Simulation summary

| Formula | System | Method | Remark | Result |
|---|---|---|---|---|
| Si(111) with one H on each top Si atom | etch step (*Si)GeH(OH)2 + H2O(g) → *SiH + GeH(OH)3(g) (H2O breaking the last Ge-Si back bond), simulation cell with a 1.15 nm² cross-section parallel to the surface | rev-vdW-DF2//r2SCAN+rVV10 | not checked against measurements | adsorption energy before reaction (negative if bound) -0.37 eV; reaction energy (from the separated reactants to the separated products) 0.19 eV; reaction energy (from the separated reactants to the adsorbed products, before desorption) -0.03 eV; desorption energy of the gaseous product 0.21 eV |
| a-SiO$_{2}$ (4.1 OH/nm²) | etch step (*O)2SiF2 + HCOOH(g) → (*O)SiF2(OCHO) + *OH (HCOOH breaking the Si-O back bond; once the site has reacted with 1 HF), Si site with initial bond lengths Si-F 1.57, 1.58 Å and Si-O 1.60, 1.61 Å, breaking the 1.61 Å bond, 1.45 nm² cell | HSE06-D3(BJ)//r2SCAN+rVV10 | not checked against measurements; one patch of a glass that a learned potential made; one site of one small amorphous model; the surface is metastable, as it has a lower form | adsorption energy before reaction (negative if bound) -0.68 eV; reaction energy (from the separated reactants to the product) 0.16 eV; reaction energy (from the separated reactants to the product, at the best site found) -0.25 eV |